Simulation summary

formula; space group; system; method; theoretical energy band gap [eV]; lab value
ZrTaSi (001) surface; I4/mmm; 21.9 Å slab; GAM; 0.0; -
Co₅Ni₇B₄; P1; -; HISS; 0.0; -
half-Heusler NbCoGe; -; -; DFT-HSE06; 1.6; -
Nb₂O₅; P2₁/m; -; DFT (LDA); 2.7; Nb2O5 (amorphous): band gap 3.4 eV
V₂Pd; P4/nmm; -; DFT-PBEsol; 0.0; -
PtPdAuGa; P4mm; -; HSE12s; 0.0; -
Ba₂SrS₃; -; (100) slab, film thickness ~11 Å, {110}-oriented with respect to the parent cubic axes, Ra in place of the outermost Ba; DFT-PBEsol; 1.7; -
W2S2TeSe; Imm2; -; r2SCAN+D3(BJ); 0.3; -